First-principles data

Ti2Ir3Al (Cmmm) by r²SCAN => spectral reflectance R(λ) at 450 nm 50 %, spectral reflectance R(λ) at 550 nm 47 %, spectral reflectance R(λ) at 633 nm 46 %, spectral reflectance R(λ) at 650 nm 45 %
Ni3SrZn2 (P6/mmm, #191) by r²SCAN => spectral reflectance R(λ) at 450 nm 42 %, spectral reflectance R(λ) at 550 nm 56 %, spectral reflectance R(λ) at 633 nm 63 %, spectral reflectance R(λ) at 650 nm 64 %
Ni4P4Zr5 (I4/m, #87) by r²SCAN => spectral reflectance R(λ) at 450 nm 42 %, spectral reflectance R(λ) at 550 nm 46 %, spectral reflectance R(λ) at 633 nm 50 %, spectral reflectance R(λ) at 650 nm 50 %
Sc3Rh2Ge3 (Cmcm) by r²SCAN => spectral reflectance R(λ) at 450 nm 46 %, spectral reflectance R(λ) at 550 nm 45 %, spectral reflectance R(λ) at 633 nm 50 %, spectral reflectance R(λ) at 650 nm 50 %
Au6CuIn (Amm2, #38) by r²SCAN => spectral reflectance R(λ) at 450 nm 53 %, spectral reflectance R(λ) at 550 nm 63 %, spectral reflectance R(λ) at 633 nm 75 %, spectral reflectance R(λ) at 650 nm 77 %
AgBi2GeTe4 (P2/m, #10) by r2SCAN+rVV10 => spectral reflectance R(λ) at 450 nm 77 %, spectral reflectance R(λ) at 550 nm 74 %, spectral reflectance R(λ) at 633 nm 71 %, spectral reflectance R(λ) at 650 nm 71 %
Ge2Pt2Sr (I4/mmm, #139) by r²SCAN => spectral reflectance R(λ) at 450 nm 37 %, spectral reflectance R(λ) at 550 nm 53 %, spectral reflectance R(λ) at 633 nm 65 %, spectral reflectance R(λ) at 650 nm 67 %
Ni6Sc5Zr (Cmmm, #65) by r²SCAN => spectral reflectance R(λ) at 450 nm 38 %, spectral reflectance R(λ) at 550 nm 35 %, spectral reflectance R(λ) at 633 nm 38 %, spectral reflectance R(λ) at 650 nm 39 %
Ca4Pd2PtAg (R-3m) by r²SCAN => spectral reflectance R(λ) at 450 nm 53 %, spectral reflectance R(λ) at 550 nm 65 %, spectral reflectance R(λ) at 633 nm 74 %, spectral reflectance R(λ) at 650 nm 74 %
CaMg2Au2Al2 (R-3m) by r²SCAN => spectral reflectance R(λ) at 450 nm 47 %, spectral reflectance R(λ) at 550 nm 38 %, spectral reflectance R(λ) at 633 nm 61 %, spectral reflectance R(λ) at 650 nm 63 %
YCoAl4 (Cmcm) by r²SCAN => spectral reflectance R(λ) at 450 nm 55 %, spectral reflectance R(λ) at 550 nm 55 %, spectral reflectance R(λ) at 633 nm 53 %, spectral reflectance R(λ) at 650 nm 54 %
Ga4LaPd3 (P4/mmm, #123) by r²SCAN => spectral reflectance R(λ) at 450 nm 49 %, spectral reflectance R(λ) at 550 nm 64 %, spectral reflectance R(λ) at 633 nm 69 %, spectral reflectance R(λ) at 650 nm 71 %
D022-ScAl3 (I4/mmm) by r²SCAN => spectral reflectance R(λ) at 450 nm 60 %, spectral reflectance R(λ) at 550 nm 53 %, spectral reflectance R(λ) at 633 nm 43 %, spectral reflectance R(λ) at 650 nm 42 %
Ba2PdZn4Si3 (P-4m2) by r²SCAN => spectral reflectance R(λ) at 450 nm 55 %, spectral reflectance R(λ) at 550 nm 54 %, spectral reflectance R(λ) at 633 nm 50 %, spectral reflectance R(λ) at 650 nm 50 %
YPdGe2 (R-3m) by r²SCAN => spectral reflectance R(λ) at 450 nm 47 %, spectral reflectance R(λ) at 550 nm 49 %, spectral reflectance R(λ) at 633 nm 50 %, spectral reflectance R(λ) at 650 nm 49 %
Mg5Zr (P-1) by r²SCAN => spectral reflectance R(λ) at 450 nm 66 %, spectral reflectance R(λ) at 550 nm 63 %, spectral reflectance R(λ) at 633 nm 64 %, spectral reflectance R(λ) at 650 nm 64 %
HfNi9Zr2 (P4/mmm, #123) by r²SCAN => spectral reflectance R(λ) at 450 nm 60 %, spectral reflectance R(λ) at 550 nm 68 %, spectral reflectance R(λ) at 633 nm 61 %, spectral reflectance R(λ) at 650 nm 61 %
PrPt (Pnma, #62) by r²SCAN => spectral reflectance R(λ) at 450 nm 51 %, spectral reflectance R(λ) at 550 nm 46 %, spectral reflectance R(λ) at 633 nm 42 %, spectral reflectance R(λ) at 650 nm 42 %
Ca3PtZn3 (C2/m, #12) by r²SCAN => spectral reflectance R(λ) at 450 nm 58 %, spectral reflectance R(λ) at 550 nm 57 %, spectral reflectance R(λ) at 633 nm 63 %, spectral reflectance R(λ) at 650 nm 64 %
Ni4SnZr (F-43m, #216) by r²SCAN => spectral reflectance R(λ) at 450 nm 61 %, spectral reflectance R(λ) at 550 nm 59 %, spectral reflectance R(λ) at 633 nm 57 %, spectral reflectance R(λ) at 650 nm 57 %
Pt3Bi2S2 (I213) by r²SCAN => spectral reflectance R(λ) at 450 nm 45 %, spectral reflectance R(λ) at 550 nm 49 %, spectral reflectance R(λ) at 633 nm 48 %, spectral reflectance R(λ) at 650 nm 48 %
BiPSb (P-1, #2) by r2SCAN+rVV10 => spectral reflectance R(λ) at 450 nm 61 %, spectral reflectance R(λ) at 550 nm 61 %, spectral reflectance R(λ) at 633 nm 58 %, spectral reflectance R(λ) at 650 nm 58 %
CuLaPtSi2 (I-4m2, #119) by r²SCAN => spectral reflectance R(λ) at 450 nm 44 %, spectral reflectance R(λ) at 550 nm 44 %, spectral reflectance R(λ) at 633 nm 43 %, spectral reflectance R(λ) at 650 nm 45 %
Pt7Si2Sr3 (R-3m, #166) by r²SCAN => spectral reflectance R(λ) at 450 nm 50 %, spectral reflectance R(λ) at 550 nm 54 %, spectral reflectance R(λ) at 633 nm 61 %, spectral reflectance R(λ) at 650 nm 64 %